DFT results

Q: What does r2SCAN+U give for V5(PO4)2(P2O7)2 [P2_1/c]?
A: The net spin moment is 0.09 μB per atom.

Q: What does DFT-r2SCAN give for La2Ir3ZnP4 [P-4m2]?
A: The La 5d contribution to N(EF) in states per eV per La atom is 0.34, the La 4f contribution to N(EF) in states per eV per La atom is 0.086, the Ir 5d contribution to N(EF) in states per eV per Ir atom is 0.36, the Zn 3d contribution to N(EF) in states per eV per Zn atom is 0.012 and the P 3p contribution to N(EF) in states per eV per P atom is 0.21.

Task: estimate the DFT-r2SCAN result for Li6Ho(BO3)3 [P21/c].
Answer: electron effective mass at 8° from [10−1] 0.52 mₑ, electron effective mass at 3° from [101] 0.75 mₑ and electron mass parallel to the b-axis 0.91 mₑ

Task: estimate the DFT-r2SCAN result for Hf3NbZn2 [P4/mmm].
Answer: computed SOC-corrected band gap 0.00 eV

Task: estimate the DFT-r2SCAN result for LiTlInF6 [P312].
Answer: electron mass m* in the basal (ab) plane 2.3 mₑ and me* along c 1.4 mₑ

Q: What does DFT-r2SCAN give for YPuO5 [C2/c]?
A: The energy above the hull (EAH) is 107 meV per atom, the cohesive energy is 5.99 eV/atom, the crystal density is 6.44 g/cm3 and the ΔEf with SOC is -3.001 eV/atom.

Q: What does DFT-r2SCAN give for MgPdPtCu [Pmmm]?
A: The Mg–Pd nearest-neighbor distance is 2.66 Å and the Pt–Cu nearest-neighbor distance is 2.66 Å.

Task: estimate the r2SCAN+rVV10 result for PbUTaS6 [P-31c].
Answer: ⟨V_Bader⟩(Pb) 24.4 Å^3, ⟨V_Bader⟩(U) 18.3 Å^3, ⟨V_Bader⟩(Ta) 12.0 Å^3 and ⟨V_Bader⟩(S) 28.6 Å^3

Task: estimate the DFT-r2SCAN result for MoCr5Si2 [P-4m2].
Answer: net spin moment 0.00 μB per atom

Task: estimate the DFT-HSE06 result for YIr2O6 [P-31m].
Answer: computed minimum direct band gap 0.89 eV

Q: What does DFT-r2SCAN give for Ba2SrPd4Sn3 [P-4m2]?
A: The λ_dip (reflectance) is 520 nm and the reflectance at the dip is 33 %.

Q: What does DFT-r2SCAN give for VAu [C2/m]?
A: The dNN(V–V) is 2.42 Å and the V–Au nearest-neighbor distance is 2.76 Å.